Simulation summary

Calculations on a 3-monolayer-thick MoS2 film stacked as AbA BaB AbA (atomic planes listed from the bottom, A/B/C for anions and a/b/c for cations) with r2SCAN+rVV10 (remark: not checked against measurements) yield an absolute Γ-point VBM position (referenced to the vacuum above) of -5.606 eV, a projected weight of the highest-energy valence band state on layer 1 from the bottom of 21 %, a projected weight of the highest-energy valence band state on layer 2 from the bottom of 58 %, a projected weight of the highest-energy valence band state on layer 3 from the bottom of 21 %, a conduction band edge at K with respect to the vacuum level above the slab of -4.386 eV and a projected weight of the lowest-energy conduction band state on layer 1 from the bottom of 0.00 %. Calculations on a 5-layer stack of WS2 in AbA BcB CaC AbA BaB stacking (atomic planes listed from the bottom, A/B/C for anions and a/b/c for cations) with rev-vdW-DF2 with spin-orbit coupling (remark: not checked against measurements) yield an absolute Γ-point VBM position (referenced to the vacuum above) of -5.401 eV, a projected weight of the highest-energy valence band state on layer 1 from the bottom of 1 %, a projected weight of the highest-energy valence band state on layer 2 from the bottom of 11 %, a projected weight of the highest-energy valence band state on layer 3 from the bottom of 34 %, a projected weight of the highest-energy valence band state on layer 4 from the bottom of 42 % and a projected weight of the highest-energy valence band state on layer 5 from the bottom of 12 %. Calculations on a 5-layer stack of WSe2 in AbA BcB CaC BcB CaC stacking (sites lettered from the bottom, anions in capitals) with DFT (LDA) (remark: not checked against measurements) yield a VBM relative to the vacuum level above of -5.102 eV and a conduction band minimum relative to the top vacuum level of -4.127 eV. With rev-vdW-DF2 with spin-orbit coupling, we obtain for an α-In2Se3 vdW bilayer stacked AcBbA BcCaB with fourfold coordination in the two inner cation planes (εxx = εyy = +4%, atomic planes listed from the bottom, A/B/C for anions and a/b/c for cations) (remark: not checked against measurements) an E_VBM − E_vac(top) at 0.41 of the way from Γ to M of -6.598 eV, a projected weight of the highest-energy valence band state on layer 1 from the bottom of 98 %, a projected weight of the highest-energy valence band state on layer 2 from the bottom of 2 %, a conduction band edge at Γ with respect to the vacuum level above the slab of -6.246 eV, a projected weight of the lowest-energy conduction band state on layer 1 from the bottom of 45 % and a projected weight of the lowest-energy conduction band state on layer 2 from the bottom of 55 %. With HSE06 on r2SCAN+rVV10 geometries, we obtain for a 5-layer stack of BN in Ab Ca Ac Ca Ac stacking (atomic planes listed from the bottom, A/B/C for anions and a/b/c for cations) (remark: not checked against measurements) a vacuum-aligned VBM (upper-side vacuum as zero, at 0.93 of the Γ-to-K path) of -6.618 eV, a projected weight of the highest-energy valence band state on layer 1 from the bottom of 1 %, a projected weight of the highest-energy valence band state on layer 2 from the bottom of 12 %, a projected weight of the highest-energy valence band state on layer 3 from the bottom of 28 %, a projected weight of the highest-energy valence band state on layer 4 from the bottom of 36 % and a projected weight of the highest-energy valence band state on layer 5 from the bottom of 24 %. Calculations on bilayer H-MoTe2 at 0° twist with the stacking sequence AbA BcB (compressed along the stacking direction at 8 GPa, stacking written bottom first, anions in caps) with HSE06 on r2SCAN+rVV10 geometries (remark: not checked against measurements) yield an absolute Γ-point VBM position (referenced to the vacuum above) of -4.514 eV, a projected weight of the highest-energy valence band state on layer 1 from the bottom of 47 %, a projected weight of the highest-energy valence band state on layer 2 from the bottom of 53 %, a conduction band edge at K with respect to the vacuum level above the slab of -3.961 eV, a projected weight of the lowest-energy conduction band state on layer 1 from the bottom of 100 % and a projected weight of the lowest-energy conduction band state on layer 2 from the bottom of 0.00 %.